We ran r2SCAN+rVV10 on the etch step *Al + *OH + HF(g) → *Al-F + H2O(g) (HF turning OH into H2O) on AlN(0001) with OH (θ = 0.75) and H₂O (θ = 0.25) coadsorbed on separate surface Al atoms (in-plane supercell area: 1.00 nm2) (remark: the polar slab has an unscreened field; the surface is metastable, as it has a lower form) and found that its ΔZPE of the transition state relative to the separated reactants is 0.08 eV and its zero-point contribution to the reaction energy with reactants and products both at infinite separation is 0.00 eV.

We ran r2SCAN+rVV10 on the reaction Si-N + HBr → Si-Br + H-N of one molecule with one Si-N bond in amorphous phase of Si₂N₂O (for one typical Si–N bond of length 1.75 Å, Si bound to 2 O and 2 N, departing N bound to 3 Si, Si–N–Si angles of 131° and 132° to this bond) (remark: a learned potential made the glass; rough, as the saddle's unstable mode wasn't resolved) and found that its ZPE correction to the barrier measured from the separated reactants (free gas and empty glass) is 0.11 eV.

When the reaction N-H* + HfCl4 → N-HfCl3* + HCl (first ligand exchange) on β-Si₃N₄(0001) surface with 6.0 NH₂/nm² and 6.0 NH/nm² (1.50 nm² simulation cell) is calculated with r2SCAN+rVV10, the ZPE(TS) − ZPE(separated reactants) is -0.08 eV and the ΔE_ZPE of the overall reaction, from separated reactants to separated products is -0.12 eV.

When the reaction Si-C + HF → Si-F + H-C of one molecule with one Si-C bond in non-crystalline SiBCN with 8 atom % H (represented by Si₂₈B₂₄N₅₄C₈H₁₀) (for a single 1.82 Å bond selected for its low transition-state energy, attacked Si coordinated by 3 N and 1 C, leaving C by 1 B and 2 Si at 106° and 133° to that bond) is calculated with r2SCAN+rVV10 (remark: the glass is a bond-switching model; other bonds change too; this glass's gap and easiest reactions may be those of defects; the attacked bond doesn't fully break; counted from a lower form of the glass), the ZPE correction to the barrier measured from the separated reactants (free gas and empty glass) is -0.01 eV and the ZPE-corrected minus uncorrected reaction energy (both measured from the free gas and the empty glass) is 0.09 eV.

We ran r2SCAN+rVV10 on the reaction C4H10O3P* + H2 → BuPO3H2 + H* at a full inhibitor layer of butylphosphonic acid (bound by BuPO3H2 + OH* → PC4H10O3* + H2O; 4.7 per nm²) on a-Ta₂O₅ with an OH site density of 4.7 sites/nm² (1.27 nm² periodic slab model) (remark: one patch of a glass that a learned potential made; the reference surface relaxed to a lower form; the slab has a lower form) and found that its ΔZPE‡ relative to the separated reactants is 0.13 eV.

We ran r2SCAN+rVV10 on the reaction Si-C + HBr → Si-Br + H-C of one molecule with one Si-C bond in a-SiCN:H (39 at.% H, Si₃₆N₂₂C₂₈H₅₄) (at one 1.87 Å bond picked for a low product, with the attacked Si bonded to 1 H, 1 N and 2 C, and the leaving C to 4 Si at angles of 104°, 108° and 129° to the bond) (remark: the glass is a bond-switching model; the highest of 2 saddles) and found that its ZPE correction to the barrier measured from the separated reactants (free gas and empty glass) is -0.04 eV.

When the reaction Si-O + HF → Si-F + H-O of one molecule with one Si-O bond in amorphous SiOₓ with x = 1.5 (modelled as Si44O66) (at one 1.64 Å bond picked as typical, with the attacked Si bonded to 4 O, and the leaving O to 2 Si at an angle of 124° to the bond) is calculated with r2SCAN+rVV10 (remark: the glass is a bond-switching model; the highest of 2 saddles), the ZPE correction to the barrier measured from the separated reactants (free gas and empty glass) is -0.02 eV.

We ran r2SCAN+rVV10 on the reaction Si-O + HBr → Si-Br + H-O of one molecule with one Si-O bond in low-k organosilicate glass (SiCOH) with a 2:3 CH3:Si ratio (Si₂₇C₁₈O₄₅H₅₄ supercell) (attack at the Si of one SiO3C1 unit, 1.62 Å bond taken as typical, leaving O shared by 2 Si with a bridging angle of 150°) (remark: the glass is a bond-switching model; rough, as the saddle's unstable mode wasn't resolved) and found that its ZPE correction to the barrier measured from the separated reactants (free gas and empty glass) is 0.13 eV.

When the reaction Hf-O + H2 → Hf-H + H-O of one molecule with one Hf-O bond in amorphous phase of HfO₂ (representative scissile bond of 2.2 Å, attacked Hf center 8-fold coordinated by O, departing O 3-fold by Hf, angled 103° and 144° from that bond) is calculated with r2SCAN+rVV10 (remark: a learned potential made the glass; other bonds change too; rough, as the saddle's unstable mode wasn't resolved; the attacked bond doesn't fully break; a higher saddle may lie on the way), the ZPE correction to the barrier measured from the separated reactants (free gas and empty glass) is 0.18 eV.

When the reaction Sr-O + H2O → Sr-OH + H-O of one molecule with one Sr-O bond in amorphous phase of SrTiO₃ (single typical site, bond length 2.59 Å, first shell of target Sr: 7 O, of leaving O: 1 Ti and 3 Sr, angles to the bond at O: 89°, 97°, 110°) is calculated with r2SCAN+rVV10 (remark: a learned potential made the glass; other bonds change too; the attacked bond doesn't fully break), the ZPE correction to the barrier measured from the separated reactants (free gas and empty glass) is 0.00 eV and the ZPE-corrected minus uncorrected reaction energy (both measured from the free gas and the empty glass) is 0.10 eV.

When the reaction Si-O + HBr → Si-Br + H-O of one molecule with one Si-O bond in amorphous phase of SiO₂ (single typical site: bond length 1.6 Å, Si under attack with 4 O neighbors, departing O with 2 Si neighbors and a bond angle of 165°) is calculated with r2SCAN+rVV10 (remark: a learned potential made the glass; the attacked bond doesn't fully break), the ZPE correction to the barrier measured from the separated reactants (free gas and empty glass) is 0.12 eV and the ZPE-corrected minus uncorrected reaction energy (both measured from the free gas and the empty glass) is 0.15 eV.

We ran r2SCAN+rVV10 on the reaction MoOCl4 → MoOCl3* + Cl* (dissociative adsorption) on Al(111) clean surface (1.10 nm² simulation cell) (remark: a structure isn't fully relaxed) and found that its ZPE(TS) − ZPE(separated reactants) is -0.01 eV.

We ran r2SCAN+rVV10 on the ligand transfer O* + SF4 → O-SF3* + F*, which hands F to a top Co atom (originally bonded to 5 O) on adsorbate-free CoO(100) (in-plane supercell area: 1.42 nm2) and found that its ΔZPE of the transition state relative to the separated reactants is -0.01 eV and its reaction ZPE change, ΔZPE_rxn (product minus separated reactants) is 0.01 eV.

We ran r2SCAN+rVV10 on the reaction Si-Si + HF → Si-F + H-Si of one molecule with one Si-Si bond in hydrogenated amorphous silicon, with 10% H (modelled as H12Si108) (at one 2.43 Å bond picked for a low product, with the attacked Si bonded to 4 Si, and the leaving Si to 4 Si at angles of 62°, 91° and 119° to the bond) (remark: a learned potential made the glass; other bonds change too; some cells of the glass have a lower form; the highest of 2 saddles) and found that its ZPE correction to the barrier measured from the separated reactants (free gas and empty glass) is -0.10 eV.

We ran r2SCAN+rVV10 on the reaction Zr-O + H2O → Zr-OH + H-O of one molecule with one Zr-O bond in amorphous phase of ZrO₂ (representative scissile bond of 2.05 Å, attacked Zr center 6-fold coordinated by O, departing O 3-fold by Zr, angled 99° and 125° from that bond) (remark: a learned potential made the glass; other bonds change too; the attacked bond doesn't fully break) and found that its ZPE correction to the barrier measured from the separated reactants (free gas and empty glass) is 0.04 eV and its ZPE-corrected minus uncorrected reaction energy (both measured from the free gas and the empty glass) is 0.11 eV.

We ran r2SCAN+rVV10 on the ligand transfer F* + AlCl(CH3)2 → CH3* + AlFCl(CH3), which hands CH3 to a top Sn atom (originally bonded to 5 O and 1 F) on fluorinated rutile SnO₂(110) surface with F coverage of 9.3 nm⁻² (in-plane supercell area: 1.29 nm2) (remark: other bonds change too; sensitive to the slab's thickness) and found that its ΔZPE of the transition state relative to the separated reactants is 0.02 eV and its zero-point contribution to the reaction energy with reactants and products both at infinite separation is 0.03 eV.

When the reaction AsH3(g) → AsH2* + H* (dissociative adsorption; AsH2 goes to the Si atom and H to the P atom) at the two atoms of one dimer (bare Si and bare P) on unpassivated, adsorbate-free Si(001) surface, 2×1 (2.36 nm² simulation cell) is calculated with r2SCAN+rVV10, the ZPE(TS) − ZPE(separated reactants) is -0.02 eV and the difference in zero-point energy between the product and the separated reactants (product minus reactants) is 0.08 eV.

When the ligand transfer O* + SOCl2 → O-SOCl* + Cl*, which hands Cl to a top Cu atom (originally bonded to 1 O) on adsorbate-free Cu₂O(111) (in-plane supercell area: 1.24 nm2) is calculated with r2SCAN+rVV10 (remark: the saddle covers only a later part of the step; the saddle may be that of another motion), the ΔZPE of the transition state relative to the separated reactants is -0.03 eV.

When the reaction Si-O + HCl → Si-Cl + H-O of one molecule with one Si-O bond in phosphosilicate glass with one P to eight Si (modelled as Si32P4O74) (at one 1.63 Å bond picked for a low transition state, with the attacked Si bonded to 4 O, and the leaving O to 2 Si at an angle of 127° to the bond) is calculated with r2SCAN+rVV10 (remark: the glass is a bond-switching model; rough, as the saddle's unstable mode wasn't resolved), the ZPE correction to the barrier measured from the separated reactants (free gas and empty glass) is 0.05 eV.

We ran r2SCAN+rVV10 on the reaction CH3Cl(g) → CH3* + Cl* (dissociative adsorption) at two neighbouring top atoms (bare Si and bare Si) on 4H-SiC (0001) surface with the remaining sites H-covered (0.98 nm² simulation cell) (remark: its electronic state is in doubt) and found that its ZPE(TS) − ZPE(separated reactants) is -0.03 eV, its ZPE(adsorbed state before reaction) − ZPE(separated reactants) is 0.03 eV and its difference in zero-point energy between the product and the separated reactants (product minus reactants) is 0.06 eV.

When the reaction Si-O + HCl → Si-Cl + H-O of one molecule with one Si-O bond in methylated silica glass (SiCOH) with three Si atoms per methyl group (simulation cell Si₃₀C₁₀O₅₅H₃₀) (attack on Si bonded to 3 O and 1 C, cleaving one 1.65 Å bond to O that bridges 2 Si at 122°, site chosen for low TS energy) is calculated with r2SCAN+rVV10 (remark: the glass is a bond-switching model; rough, as the saddle's unstable mode wasn't resolved), the ZPE correction to the barrier measured from the separated reactants (free gas and empty glass) is 0.11 eV.

We ran r2SCAN+rVV10 on the reaction Si-N + HF → Si-F + H-N of one molecule with one Si-N bond in non-crystalline SiOCN with 11 atom % H (represented by Si₄₀O₄₀N₁₈C₁₀H₁₄) (for a single 1.73 Å bond selected for its low transition-state energy, attacked Si coordinated by 3 O and 1 N, leaving N by 1 H and 2 Si at 116° and 116° to that bond) (remark: the glass is a bond-switching model; the highest of 2 saddles) and found that its ZPE correction to the barrier measured from the separated reactants (free gas and empty glass) is 0.11 eV.

When the reaction Si-H* + MoOCl4 → Si-MoOCl3* + HCl (ligand exchange on a hydrogen-ended surface) on silicon (100)-(2×1) surface, dimer dangling bonds each saturated by one H (1.18 nm² simulation cell) is calculated with r2SCAN+rVV10, the ZPE(TS) − ZPE(separated reactants) is -0.07 eV and the ΔE_ZPE of the overall reaction, from separated reactants to separated products is -0.05 eV.

We ran r2SCAN+rVV10 on the reaction Si-OH + H2 → Si-H + H2O of one molecule with one Si-OH bond in amorphous SiO2 with one OH group to six Si (modelled as Si36O75H6) (at one 1.62 Å bond picked for a low transition state, with the attacked Si bonded to 4 O, and the leaving O to 1 H and 1 Si at an angle of 114° to the bond) (remark: the glass is a bond-switching model; the highest of 2 saddles) and found that its ZPE correction to the barrier measured from the separated reactants (free gas and empty glass) is 0.13 eV.